LDA run on WTi₃N₄ [P3̄m1, trigonal] finished: volume = 9.5 Å³/atom
r2SCAN run on MgCo₂O₄ (magnesium cobaltite) [Pmmn, orthorhombic], -1.2% (100) biaxial strain finished: volume = 9.3 Å³/atom
PET-OMAD-S (machine-learned potential) run on AgPd₂AuIn₂ [P3m1, trigonal] finished: volume = 17.0 Å³/atom
PET-OMat-S (machine-learned potential) run on In₅N₂Sb₃ [I4̄m2, tetragonal], +1.6% (001) biaxial strain finished: volume = 27.2 Å³/atom
PBE run on La2ScAlO6 [P4/mmm], at 4 GPa finished: volume = 12.1 Å³/atom
PET-OMat-S (machine-learned potential) run on Cd₅HgS₆ [P3m1, trigonal] finished: volume = 26.3 Å³/atom
rev-vdW-DF2 run on MoSnS₂Te₂ [P6̄m2, hexagonal] finished: volume = 23.6 Å³/atom
optB88-vdW run on TaNiAl2 [I4/mmm], at 4.5 GPa finished: volume = 14.6 Å³/atom
PBE+U run on Gd₄NiGa [F4̄3m, cubic] finished: volume = 25.7 Å³/atom
PBE run on Al₂In₂BiAs₂Sb [Pmm2, orthorhombic], uniaxial strain ε = -1% along [010] finished: volume = 30.3 Å³/atom
PBE run on Os₂BSb [P2₁, monoclinic] finished: volume = 16.3 Å³/atom
LDA run on B2NP [P3m1] finished: volume = 8.5 Å³/atom